{"formula": "4H-SiC", "case": "Ga-for-Si substitution neighboring a B-for-Si substitution, 4H polytype, charge -1, spin 1/2, on the hexagonal site of Si and the hexagonal site of Si, about C1 symmetry, nucleus: Si with 4 C at 1.88 to 1.90 Å, 1.89 Å from the atom with the most spin", "xc": "HSE06 hybrid DFT", "remark": "the isotropic part lacks core polarization", "²⁹Si principal hyperfine coupling constant (smallest in magnitude) [MHz]": 20.4, "median-magnitude eigenvalue of A(²⁹Si) [MHz]": 20.7, "²⁹Si HF tensor principal value Aii (largest in magnitude) [MHz]": 21.9}
{"formula": "diamond cubic Si", "sg": "#227", "case": "Co in an interstitial position neighboring Zn on a lattice site, charge -1, spin 1, about C3v symmetry, nucleus: Si with 4 Si at 2.34 to 2.37 Å, 4.44 Å from the atom with the most spin, mean of 6 alike", "xc": "HSE06 hybrid DFT", "remark": "the isotropic part lacks core polarization", "²⁹Si principal hyperfine coupling constant (smallest in magnitude) [MHz]": -4.64, "median-magnitude eigenvalue of A(²⁹Si) [MHz]": -4.94, "²⁹Si HF tensor principal value Aii (largest in magnitude) [MHz]": -6.01}